{"compound": "InLi₃Se₂", "space_group": "Cmme", "method": "revPBE+D3(BJ)", "remark": "doubtful: it includes the strain energy of another functional's geometry", "formation energy [eV/atom]": -0.60}
{"compound": "TiNbN₂", "space_group": "P4/mmm", "method": "LAK", "remark": "doubtful: it includes the strain energy of another functional's geometry", "formation energy [eV/atom]": -1.42}
{"compound": "TiNbGe₂Si₂", "space_group": "F222", "method": "r2SCAN", "formation energy [eV/atom]": -0.43}
{"compound": "ZrGa₈", "space_group": "I4/mmm", "method": "PBE", "formation energy [eV/atom]": -0.08}
{"compound": "CoRuSn₄", "space_group": "P4/mmm", "method": "PBEsol", "formation energy [eV/atom]": -0.10}
{"compound": "ordered Ga₀.₅Al₀.₅P₀.₅Sb₀.₅", "space_group": "R3m", "method": "revTPSS", "remark": "doubtful: it includes the strain energy of another functional's geometry", "formation energy [eV/atom]": -0.20}
{"compound": "Ti₃AlC", "space_group": "Pm3̄m", "method": "r2SCAN", "formation energy [eV/atom]": -0.69}
{"compound": "ordered GaSe₀.₅S₀.₅", "space_group": "P6₃mc", "method": "PET-OMat-S+D3(BJ) (machine-learned potential)", "formation energy [eV/atom]": -0.63}
{"compound": "GaPt7", "space_group": "Fm-3m", "method": "PBE", "remark": "doubtful: it includes the strain energy of another functional's geometry", "formation energy [eV/atom]": -0.19}
{"compound": "Cd₅ZnP₂BiAs", "space_group": "Amm2", "method": "PBE", "formation energy [eV/atom]": 0.02}
{"compound": "ordered CdS₀.₅Te₀.₂₅Se₀.₂₅", "space_group": "Amm2", "method": "WC", "remark": "doubtful: it includes the strain energy of another functional's geometry", "formation energy [eV/atom]": -0.50}
{"compound": "LaLuIn₂O₆", "space_group": "R32", "method": "MACE-MPA-0 (machine-learned potential)", "formation energy [eV/atom]": -2.59}